We ran r2SCAN meta-GGA on hexagonal SrMnAl9 (P6_3/mmc) (remark: With all its spins parallel, the crystal lies 38 meV per spin above this order in r2SCAN, which is far more than in the model. So its spins don't follow the model, and none of these values can be relied on) and found that its site-averaged Mn spin moment (incl. induced contributions) is 1.54 Bohr magnetons.